Crystal  Symmetry  Case  Functional  Result
Ba31ScO31N  P4mm, tetragonal  -  r²SCAN0  volume per atom 20.8 Å3/atom
Sc2ON  I4_1/amd, tetragonal  (100) face  PBEsol  WF 1.60 eV
TaNb2C2  R-3m  (01-18) surface  r²SCAN  surface energy γ 2.39 J/m^2
La2Bi3RhTe9  P31m, trigonal  -  r²SCAN+rVV10  shear modulus G 12 GPa; modulus of elasticity 32 GPa